formula & system & functional & remark & depth of the bulk conduction band minimum below the mean vacuum level of the two faces [eV] \\
\hline
a free-standing (-101) film of 8 cation layers cut from monoclinic (P21/c) HfO2 & with 4 H2O taken up on each face per 35 Å² cell & one-shot HSE06 on r2SCAN+rVV10 orbitals and geometries & not checked against measurements; some molecules are loosely bound and turn easily; sensitive to the arrangement of H; the k-mesh can miss a band edge & 1.92 \\